When C4H4I2 (P-1) is calculated with CCSD(T) on pairs of molecules (with Hartree-Fock, MP2 and D4 for the rest), the CCSD(T) lattice energy is 86.1 kJ mol⁻¹.